Computed values

crystal; space group; case; functional; remark; result
Si(100)-(2×1), with one F on each dimer atom; -; one impact of a neutral 5 eV H atom, incident along the normal, aimed at a point 0.1 Å from the highest Si atom, on a line that passes 0.59 Å from F 1.5 Å above the top and 0.10 Å from Si at the top, slab at 0 K, depths below the host's highest atom, negative above it; r2SCAN molecular dynamics; "the total energy wasn't well conserved; one trajectory, not a mean"; rise in potential energy 127 fs into the simulation 1.55 eV
the aqueous cleavage of the Ge-H bond of GeH2(GeH3)-H (a cluster model of germanium) by NH2O⁻; -; 3 further explicit waters, etchant at 1 mol/L, associative path; ωB97M-V/SMD//B3LYP-D4; this method missed its lab check; "ΔE_el(separated reactants → reactant complex) -24.0 kJ mol⁻¹; E_el(TS1) − E_el(separated reactants) for Ge–O bond formation with H transfer 39.2 kJ mol⁻¹; ΔE_elec of the first intermediate (adduct) vs. separated reactants 23.5 kJ mol⁻¹; INT2 electronic energy relative to infinitely separated reactants (bond broken, new substituent on the central atom) 69.5 kJ mol⁻¹; third-step (H transfer) transition-state electronic energy relative to the reactants at infinite separation 82.6 kJ mol⁻¹; product complex (PC) electronic energy relative to infinitely separated reactants -10.3 kJ mol⁻¹"
cubic Mo; #229; bound vacancy–iodine pair, vacancies in equilibrium, under 1 bar of I2, if no compound forms; r²SCAN; not checked against measurements; "log₁₀ solubility of I (I/host atomic ratio) at 100 °C -53.5; log₁₀ solubility of I (I/host atomic ratio) at 400 °C -31.8; log₁₀ solubility of I (I/host atomic ratio) at 800 °C -21.7"
amorphous SiO2 surface with 4.1 OH groups per nm²; -; "band of the Si-O stretch of OH bonded to Si (the lower in wavenumber of 2 such; one mode per cell) at the reacting site after the step O-H* + O-MoOCl3* → (O)2MoOCl2* + HCl (earlier: MoOCl4 binds at O-H and loses Cl as HCl), 1.5 nm² cell"; rev-vdW-DF2; "not checked against measurements; one small patch, and a learned potential made the glass; the product may have lower forms"; infrared intensity I_⊥ (per cell, field perpendicular to the surface plane) 2.1 km/mol
interstitial H atom beneath the Ru(10-10) surface; -; the most weakly bound atom of an adsorbed layer of 14.4 H atoms/nm² (10 per cell), with the others left on the surface, most stable site 2.15 to 4.3 Å deep; rev-vdW-DF2; -; "maximum host displacement Δr_max due to all H atoms in the cell 0.13 angstrom; E_strain of the host lattice (whole cell, due to all H atoms) 0.30 eV"
amorphous In-Ga-O with In:Ga = 1:2; -; "Ga atom (bonded to 4 O; 3.50 Å from the defect) at an O vacancy holding one H (charge +1; as H on metal; the missing O was bonded to 2 In and 1 Ga; nearest metals Ga at 1.9 Å, In at 2.7 Å, Ga at 3.0 Å, Ga at 3.2 Å and In at 3.2 Å)"; r²SCAN; "such values missed their lab check; a learned potential made the glass"; "C_Q(⁷¹Ga) 15.5 MHz; electric-field-gradient (EFG) asymmetry η 0.52"
Mo at the Σ3 (111)[1-10] symmetric tilt grain boundary in bcc W; -; substituting for W, 5.75 solute atoms per nm²; r2SCAN + Landauer transport; "this method missed its lab check on pure metals' clean boundaries; may not be converged"; "solute contribution to the specific grain boundary resistance 0 fΩ m²; AR 1.47 fΩ m²; mean electron reflectance 55.3 %; Landauer G/A 0.3773 ×10¹⁵ S/m²"
metathesis reaction TiH3Cl + BH3 → TiH4 + BH2Cl in the gas phase; -; -; collision-limit rate theory on ωB97M-V//ωB97X-D3(BJ); "not checked against measurements; no saddle was found, and the real rate may be far lower; the pair may be trapped as a complex"; "upper limit to log10 of the reaction efficiency k/k_coll at 100 °C (high-pressure limit) -15.7; upper limit to log10 of the reaction efficiency k/k_coll at 200 °C (high-pressure limit) -12.5; upper limit to log10 of the reaction efficiency k/k_coll at 300 °C (high-pressure limit) -10.3; upper limit to log10 of the reaction efficiency k/k_coll at 400 °C (high-pressure limit) -8.8"